crystal  case  theory  remark  in-plane strain imposed via the basal lattice parameter (positive = tensile) [%]  in-plane strain imposed via lattice parameter c (positive = tensile) [%]
oxygen-deficient Al-doped rutile TiO2 (2 Ti-site Al and 1 O vacancy in 8 f.u.)  lowest-energy configuration found, (101) film coherently strained to SnO2, space group P1  LDA  not checked against measurements; the film keeps a shear from its dopants' order  4.90  9.05